DFT results

Formula & Space group & System & Method & Remark & Result \\
\hline
AuSn3 & I4/mmm & - & DFT-r2SCAN & - & field gradient Vzz (Au) -25.0 ×10²¹ V/m²; field gradient's asymmetry (Au) 0.00; quadrupole coupling size (Au) 331 MHz; highest NQR line (Au) 165 MHz \\
BaAuInGa$_2$ & Imm2 & - & DFT-r2SCAN & - & field gradient Vzz (Au) -7.80 ×10²¹ V/m²; field gradient's asymmetry (Au) 0.13 \\
Sr$_3$ScP$_3$ & P2$_1$/c & Mn-on-Sc substitution, at the allowed chemical potentials that minimize its formation energy & r2SCAN+rVV10 with HSE06 band edges & further charges may be stable & formation energy with Fermi level at valence band top (charge +2) -0.30 eV; formation energy with Fermi level at valence band top (charge +1) 0.06 eV; formation energy with Fermi level at valence band top (charge 0) 0.73 eV \\
AuInS$_2$ & P2/c & 197Au Mössbauer effect & DFT-r2SCAN & - & quadrupole splitting (Au) -4.59 mm/s; field gradient Vzz (Au) -43.3 ×10²¹ V/m²; field gradient's asymmetry (Au) 0.01 \\
Ga$_4$GeSb$_2$Te & I$\bar{4}$2m & F-on-Te substitution & DFT-HSE06 & - & transition level above valence band (+1/-1) 0.61 eV; transition level below conduction band (+1/-1) 0.30 eV \\
Sr$_8$Au$_2$Sn & C2/m & - & DFT-r2SCAN & - & field gradient Vzz (Au) -10.3 ×10²¹ V/m²; field gradient's asymmetry (Au) 0.44; quadrupole coupling size (Au) 136 MHz; highest NQR line (Au) 70.1 MHz \\
BaAu2O4 & I41/a & - & DFT-r2SCAN & - & electron polaron mass 5.8 m_e \\
CsPbTa$_6$Cl$_{18}$ & P$\bar{3}$1c & - & DFT-r2SCAN & - & formation energy -1.61 eV/atom \\
Rb3Sm3US8 & R-3m & - & r2SCAN+rVV10 & 4f levels left out & calculated band gap with spin-orbit coupling 0.82 eV \\
KHgRuBr$_6$ & P312 & - & r2SCAN + spin-orbit coupling & - & magnetic anisotropy constant -1.11 MJ/m³; magnetic anisotropy energy -2.0 meV per magnetic atom \\
SrCa3Hf4O12 & Pm & Nb on Hf's site, site 2c at 0.49 0.25 0.96, in the growth that favours it most & r2SCAN with HSE06 band edges & further charges may be stable & formation energy with Fermi level at valence band top (charge +1) -3.87 eV; formation energy with Fermi level at valence band top (charge 0) 0.68 eV; formation energy with Fermi level at valence band top (charge -1) 5.65 eV; formation energy with Fermi level at valence band top (charge -2) 11.17 eV; formation energy with Fermi level at valence band top (charge -3) 18.17 eV \\
Ti$_3$RuSe$_6$ & R$\bar{3}$ & - & DFT-r2SCAN & - & universal anisotropy index 0.32 \\